When Sc₃BiSe₄TeS in #8 is calculated with hybrid DFT (HSE06) (remark: doubtful: it includes the strain energy of another functional's geometry), the alloy formation enthalpy from the C2/m parent compounds Bi₄Se₄TeS and Sc₄Se₄TeS is 6.318 meV/atom.